{"formula": "trigonal O₆RuSrTe", "sg": "P3̄1m, trigonal", "xc": "r2SCAN", "remark": "doubtful: the cells may be in different spin or electronic states, so their differences needn't come from the stated change", "energy relative to the P312 ordering [meV atom⁻¹]": 193.0}
{"formula": "trigonal Te₆TiWZr", "sg": "P3̄1c, trigonal", "xc": "LDA", "remark": "doubtful: it includes the strain energy of another functional's geometry", "energy relative to the P312 ordering [meV atom⁻¹]": -0.526}
{"formula": "trigonal MnO₆PdPt", "sg": "P3̄1m, trigonal", "xc": "revPBE0", "remark": "not the ground state; doubtful: it includes the strain energy of another functional's geometry", "energy relative to the P312 ordering [meV atom⁻¹]": 5.632}
{"formula": "trigonal BaBiO₆Rh", "sg": "P3̄1m, trigonal", "xc": "r2SCAN", "remark": "doubtful", "energy relative to the P312 ordering [meV atom⁻¹]": 8.453}
{"formula": "SrIrRhO6", "sg": "P-31c", "xc": "optB88-vdW", "remark": "doubtful: it includes the strain energy of another functional's geometry", "energy relative to the P312 ordering [meV atom⁻¹]": 0.114}
{"formula": "trigonal BaMnO₆Os", "sg": "P3̄1c, trigonal", "xc": "r2SCAN", "remark": "doubtful", "energy relative to the P312 ordering [meV atom⁻¹]": -0.627}
{"formula": "trigonal Au₇CuPd", "sg": "P3̄1c, trigonal", "xc": "PBEsol", "remark": "doubtful", "energy relative to the P312 ordering [meV atom⁻¹]": 2.525}
{"formula": "trigonal CuF₆LiNa", "sg": "P3̄1c, trigonal", "xc": "WC", "remark": "doubtful: it includes the strain energy of another functional's geometry", "energy relative to the P312 ordering [meV atom⁻¹]": -1.383}
{"formula": "PtZrSnSe6", "sg": "P-31c", "xc": "rev-vdW-DF2", "energy relative to the P312 ordering [meV atom⁻¹]": -8.757}
{"formula": "CsCaBiBr6", "sg": "P-31m", "xc": "HSE06", "energy relative to the P312 ordering [meV atom⁻¹]": 70.56}
{"formula": "trigonal AsO₆SbSr", "sg": "P3̄1m, trigonal", "xc": "HSEsol", "remark": "doubtful: it includes the strain energy of another functional's geometry", "energy relative to the P312 ordering [meV atom⁻¹]": 33.14}
{"formula": "trigonal IO₆PtRb", "sg": "P3̄1c, trigonal", "xc": "OFR2", "remark": "doubtful: it includes the strain energy of another functional's geometry", "energy relative to the P312 ordering [meV atom⁻¹]": 0.039}
{"formula": "trigonal O₆SbYZr", "sg": "P3̄1m, trigonal", "xc": "PBEsol", "energy relative to the P312 ordering [meV atom⁻¹]": 5.626}
{"formula": "trigonal BaCuIO₆", "sg": "P3̄1c, trigonal", "xc": "WC", "remark": "doubtful: it includes the strain energy of another functional's geometry", "energy relative to the P312 ordering [meV atom⁻¹]": -0.698}
{"formula": "trigonal AsBaMoO₆", "sg": "P3̄1c, trigonal", "xc": "OFR2", "remark": "doubtful: it includes the strain energy of another functional's geometry", "energy relative to the P312 ordering [meV atom⁻¹]": -0.499}
{"formula": "CaTiSeO6", "sg": "P-31c", "xc": "Hartree-Fock", "remark": "doubtful: it includes the strain energy of another functional's geometry", "energy relative to the P312 ordering [meV atom⁻¹]": -4.140}
{"formula": "trigonal BaGeO₆Os", "sg": "P3̄1m, trigonal", "xc": "TM", "remark": "doubtful: it includes the strain energy of another functional's geometry", "energy relative to the P312 ordering [meV atom⁻¹]": 133.5}
{"formula": "trigonal FeO₆RuSr", "sg": "P3̄1c, trigonal", "xc": "PBEsol", "remark": "doubtful: a reported test of magnetic order or of stability may not show what is said of it", "energy relative to the P312 ordering [meV atom⁻¹]": -0.452}
{"formula": "trigonal LaO₆PtSb", "sg": "P3̄1c, trigonal", "xc": "LC-ωPBE", "remark": "doubtful: it includes the strain energy of another functional's geometry", "energy relative to the P312 ordering [meV atom⁻¹]": -0.303}
{"formula": "HfZrMoS6", "sg": "P-31c", "xc": "PET-OMat-S (machine-learned potential)", "remark": "doubtful: it includes the strain energy of another functional's geometry", "energy relative to the P312 ordering [meV atom⁻¹]": -3.487}
{"formula": "RbLiPtF6", "sg": "P-31c", "xc": "AM05", "remark": "doubtful: it includes the strain energy of another functional's geometry", "energy relative to the P312 ordering [meV atom⁻¹]": -0.016}
{"formula": "trigonal CdGeO₆Te", "sg": "P3̄1c, trigonal", "xc": "r2SCAN", "energy relative to the P312 ordering [meV atom⁻¹]": -0.269}
{"formula": "trigonal AsBaO₆V", "sg": "P3̄1m, trigonal", "xc": "B1WC", "remark": "doubtful: it includes the strain energy of another functional's geometry", "energy relative to the P312 ordering [meV atom⁻¹]": -21.34}
{"formula": "trigonal PtSe₆SnTi", "sg": "P3̄1m, trigonal", "xc": "MS-PBEl", "remark": "doubtful: it includes the strain energy of another functional's geometry", "energy relative to the P312 ordering [meV atom⁻¹]": -31.86}